Simulation summary

* cubic IrSn2 in Fm-3m, substitutional Bi on the Sn site, 1 in 16: LDA (VWN) mean density of states in a window of roughly ±0.4 eV centred on E_F 0.439 states/eV per atom
* cubic ZrPtPdIn in F-43m, substitutional Sn on the In site, 1 in 8: r2SCAN meta-GGA mean density of states in a window of roughly ±0.4 eV centred on E_F 0.529 states/eV per atom
* monoclinic PdPtNi2SiGe in P21/m: r2SCAN meta-GGA mean density of states in a window of roughly ±0.4 eV centred on E_F 0.223 states/eV per atom, energy relative to the composition-weighted average of PdPtNi2Ge2 and PdPtNi2Si2 in their P21/m forms -0.749 meV/atom
* monoclinic Y2Rh3Sn5 in P21, substitutional Al on the Sn site (site 5 of 5), 1 in 20: r2SCAN meta-GGA mean density of states in a window of roughly ±0.4 eV centred on E_F 0.418 states/eV per atom
* cubic ZrAu2Al in Fm-3m: HSE06 hybrid DFT mean density of states in a window of roughly ±0.4 eV centred on E_F 0.262 states/eV per atom
* monoclinic ScZr4 in C2/m, neutral Sc on the Zr site, 30-atom cell: DFT (PBEsol) mean density of states in a window of roughly ±0.4 eV centred on E_F 1.396 states/eV per atom
* BaAu3Si in I4mm, Li substituting for Au (9-fold site), 1 in 15: optB88-vdW mean density of states in a window of roughly ±0.4 eV centred on E_F 0.385 states/eV per atom
* Y8Ge3TeSe4 in R-3m, S substituting for Se (site 1 of 2), 1 in 8: r2SCAN+SOC mean density of states in a window of roughly ±0.4 eV centred on E_F 0.245 states/eV per atom